With r2SCAN, we obtain for AlWHf₂ in P4/mmm a real dielectric function ε1(633 nm) of 11 and an imaginary part of the relative permittivity at 633 nm of 19. With r2SCAN, we obtain for SnAlGa₂ in R3̄m a real dielectric function ε1(633 nm) of -40 and an imaginary part of the relative permittivity at 633 nm of 26.